Calculated properties

1. AlMg₂Zn (P4mm, No. 99): HSEsol density of states within about 0.2 eV of the Fermi level 0.278 states/eV per atom, mean Fermi velocity 12.32 10⁵ m/s
2. Hf₃PdPtZr₃ (R3, No. 146): DFT-LDA (remark: doubtful: it includes the strain energy of another functional's geometry) formation energy -0.44 eV/atom
3. GeO₄Ti (I-4, No. 82): optB86b-vdW theoretical band gap 4.10 eV
4. Hf₂S₇Se₃Zr₃ (P3m1, No. 156): r2SCAN+D3(BJ) density 5.185 g/cm³, mean distance to the nearest neighbour 2.585 Å, lattice constant a 3.684 Å, lattice constant c 29.75 Å, mean distance from the Hf site to its 6 nearest neighbours 2.574 Å